Calculations on CaZrAsPO8 (Cm) with DFT-r2SCAN yield a V/N of 13.7 A^3/atom.